Calculated properties

## aqueous oxidation of the Si-H bond of Si(CH3)3-H (a cluster model of hydrogen-rich SiC or SiCO) by peracetic acid, concerted oxidation with 3 additional explicit waters, etchant concentration 1 mol L⁻¹
LC-ωPBE-D3(BJ)/SMD//B3LYP-D4 results
remark: this method missed its lab check; the change with temperature is unreliable; B3LYP-D4 and ωB97M-V disagree, so the saddle may be misplaced
log10 of the Eyring rate per bond in s⁻¹ (80 °C, 1 mol/L of etchant): -10.1

## H2PO4⁻ attack on the Si-O bond of Si(OH)2-O in the Si(OH)2O(SiH2O)4 ring, a cluster model of SiO2, in water, 3 additional explicit water molecules, 1 M etchant, associative mechanism
PBE0-D3(BJ)/SMD//B3LYP-D4 results
remark: this method missed its lab check; the change with temperature is unreliable
log10 of the Eyring rate per bond in s⁻¹ (80 °C, 1 mol/L of etchant): 3.7
log10 of the Eyring rate per bond in s⁻¹ (160 °C, 1 mol/L of etchant): 3.4